Simulation summary

Compound & Space group & Case & Method & Result \\
\hline
rock-salt gallium nitride & #225 & - & r²SCAN & total magnetic moment per atom 0.0 μ_B/atom \\
FeTi$_{2}$O$_{2}$(PO$_{4}$)$_{2}$ & #14 & ion: H, by: interstitial, directions: 3 & r²SCAN+U (on a learned potential's structures, which DFT didn't relax again where its forces were small, with any size correction from that potential's own relaxations) & 3D migration barrier of interstitial H 1.302 eV \\